{"compound": "CdO", "space_group": "P63/m", "system": "(0001) surface plane, 7.4 Å film", "method": "HSE", "EA [eV]": 4.27}
{"compound": "GeN4Si2", "space_group": "P21/m", "system": "(010) surface plane, 7.4 Å film", "method": "rev-vdW-DF2", "EA [eV]": 4.99}
{"compound": "Zn4SSe3", "space_group": "Cm", "system": "(010) surface, 7.9 Å film", "method": "HSE", "EA [eV]": 3.39}
{"compound": "CHf2N4", "space_group": "P-3m1", "system": "(10-11) surface plane, 14.2 Å film", "method": "WC", "EA [eV]": 3.06}
{"compound": "ordered In0.875Ga0.125Se", "space_group": "Cm", "system": "2D sheet, 1 layer", "method": "N12", "remark": "doubtful", "EA [eV]": 4.07}
{"compound": "CaHPZn", "space_group": "P63mc", "system": "(11-20) surface plane, 6.0 Å film", "method": "r²SCAN", "EA [eV]": 3.00}
{"compound": "HfSSe", "space_group": "C2/m", "system": "2D sheet, 2 layers", "method": "rVV10", "EA [eV]": 5.26}
{"compound": "MnPbTeO6", "space_group": "P312", "system": "(11-20) surface, 5.1 Å film", "method": "HSE", "remark": "not the ground state", "EA [eV]": 4.91}
{"compound": "K2CaBr4", "space_group": "C2/m", "system": "(100) surface, 18.3 Å film", "method": "HSE", "EA [eV]": 1.48}
{"compound": "stannite CdCu2GeSe4", "system": "(100) surface plane, 5.7 Å film", "method": "r²SCAN", "EA [eV]": 4.42}
{"compound": "Ag2GeIn2O6", "space_group": "C2/m", "system": "(110) surface plane, 9.4 Å film", "method": "HSE", "EA [eV]": 3.68}
{"compound": "BaSrCrO4", "space_group": "P21/m", "system": "(010) surface, 14.4 Å film", "method": "HISS", "EA [eV]": 1.84}